{"compound": "Co", "space_group": "P63/mmc", "system": "open step along [1-100] on the (0001) surface, unreconstructed, one layer high", "method": "RPBE on rescaled PBEsol geometries", "remark": "not checked against measurements; not resolved from the numerical error", "step-step repulsion coefficient A (in an energy per length of A/w² for terraces of width w) [meV Å]": 30}
{"compound": "platinum (Pt)", "space_group": "Fm-3m", "system": "[010]-oriented step edge on the (100) face, unreconstructed, one layer high", "method": "LDA on rescaled PBEsol geometries", "remark": "not checked against measurements; fitted to a few narrow terraces", "step-step repulsion coefficient A (in an energy per length of A/w² for terraces of width w) [meV Å]": 517}
{"compound": "copper (Cu)", "space_group": "Fm-3m", "system": "B-steps, running along a close-packed direction with triangular microfacets, on the (111) surface, unreconstructed, one layer high", "method": "PBEsol", "remark": "not checked against measurements; fitted to a few narrow terraces", "step-step repulsion coefficient A (in an energy per length of A/w² for terraces of width w) [meV Å]": 187}
{"compound": "cobalt disilicide (CoSi2)", "system": "B-steps, running along a close-packed direction with triangular microfacets, on the (111) surface, fluorite structure, unreconstructed, one layer high", "method": "RPBE on rescaled PBEsol geometries", "remark": "not checked against measurements; not resolved from the numerical error", "step-step repulsion coefficient A (in an energy per length of A/w² for terraces of width w) [meV Å]": 357}
{"compound": "rhodium metal (Rh)", "space_group": "Fm-3m", "system": "[001]-oriented step edge on the (110) face, unreconstructed, one layer high", "method": "r2SCAN+rVV10 on rescaled PBEsol geometries", "remark": "not checked against measurements; run without spin, though a magnetic state lies lower; not converged with the slab's thickness or the k-mesh; not resolved from the numerical error", "step-step repulsion coefficient A (in an energy per length of A/w² for terraces of width w) [meV Å]": 104}